Ca6S5Te [C2/m] | GW (G₀W₀@r²SCAN) | calculated band-gap energy: 3.90 eV
Zn4SeS2Te [I-4], +2% biaxial strain in the (100) plane, other dimensions held | DFT-r2SCAN | static k value: 10.1
PtCuCaSi2 [I-4m2], +1.2% (001) biaxial strain | DFT-HSE06 (remark: without LO-TO splitting) | maximum zone-center phonon frequency (no LO-TO splitting): 391 1/cm
SnCuNi2 [I4/mmm], +2% (001) biaxial strain | DFT-HSE06 (remark: doubtful: it relaxed to a cell whose proportions differ from the given one's by over 8%; without LO-TO splitting) | maximum zone-center phonon frequency (no LO-TO splitting): 232 1/cm
SnNa2MgS4 [I-4] | DD-r²SCANH | calculated band-gap energy: 4.65 eV
Cu2Ir2W3Mo [C222] | TM (remark: doubtful: it includes the strain energy of another functional's geometry) | formation energy from the elements: 0.14 eV/atom
Hg3S2Te [P63mc] | PBEsol+D3(BJ) | formation energy from the elements: -0.17 eV/atom
β-cristobalite aluminium phosphate | DFT-PBEsol | Voigt–Reuss–Hill shear modulus: 37.60 GPa | Young's modulus (Voigt–Reuss–Hill average): 102.5 GPa | elastic stiffness c11: 150.8 GPa | elastic stiffness c12: 110.9 GPa | elastic stiffness c44: 57.45 GPa; vs lab value: AlPO4 (berlinite, P3121): shear modulus = 33 GPa (298 K, isotropic average, constant electric field)
Zn5MgS4Se2 [P3m1], -1% (0001) biaxial strain | DFT-PBEsol | calculated minimum vertical band gap: 1.568 eV
AlTe [Fm-3m], +1.5% uniaxial strain along [001] | DFT-PBEsol | volume per atom: 24.5 A^3/atom
BaCaSe6 [Amm2] | DFT-PBEsol (remark: doubtful: the cell and its end members may not have kept one structure) | mixing enthalpy with respect to Cmcm BaSe3 and Cmcm CaSe3: 24.53 meV per atom
Al4PdNiRu4 [Amm2] | DFT (LDA) | electronic DOS in a window of about ±0.2 eV centered on the Fermi energy: 1.095 states/eV per atom
Bi2S2Se [R-3m] | rVV10 (remark: without LO-TO splitting) | maximum zone-center phonon frequency (no LO-TO splitting): 241 1/cm
SnPb2Se3 [Pmmn] | DFT (LDA) | volume per atom: 26.5 A^3/atom
Al3Rh2Nb [P4/mmm], -1% (001) biaxial strain | DFT-HSE06 (remark: without LO-TO splitting) | maximum zone-center phonon frequency (no LO-TO splitting): 417 1/cm
Pt6TaMg [Cmmm] | PET-MAD-S 1.6 (machine-learned potential) | Voigt–Reuss–Hill shear modulus: 90.73 GPa | Young's modulus (Voigt–Reuss–Hill average): 235.5 GPa | ω_max(Γ) of the simulation cell: 277.9 1/cm | mixing enthalpy with respect to I4/mmm TaPt3 and I4/mmm MgPt3: -27.89 meV per atom | Hill-averaged Poisson ratio: 0.298 | polycrystalline P-wave velocity: 4.138 km/s